Simulation summary

We ran r2SCANh on 2H-AlCuO2 (space group P63/mmc) and found that its magnetic moment per atom is 0.00 Bohr magnetons per atom.
When F5MoRb2 (space group P4/mmm) is calculated with DFT (r2SCAN), the ΔE_f is -2.84 eV/atom.
We ran DFT (r2SCAN) on Fe8N7 (space group F-43m) and found that its magnetic moment per atom is 0.00 Bohr magnetons per atom.
We ran DFT (r2SCAN) on BeH5LiMg (space group P-1) and found that its ρ is 1.01 g/cm3, its energy above the lowest-energy combination of other phases is 9 meV per atom and its cohesion energy is 2.61 eV/atom.
We ran DFT (PBE) on Cu3O2Rb (space group P-3m1) and found that its ΔE_f is -0.71 eV/atom.
We ran DFT (r2SCAN) on AlMn2Ti (space group Fm-3m) and found that its largest atomic magnetic moment is 2.39 Bohr magnetons, its magnetic polarization J is 0.71 T and its modulus of the electron spin polarization P(E_F) is 18 %.
We ran G0W0 with the Bethe-Salpeter equation (from r2SCAN) on Al2H8Mg (space group P2) and found that its lowest direct exciton energy (G0W0+BSE) is 5.83 eV and its computed E_b of the optical-gap exciton is 0.43 eV.
When BeMnO3 (space group Fddd) is calculated with r2SCAN+U, the ΔE_f is -2.25 eV/atom.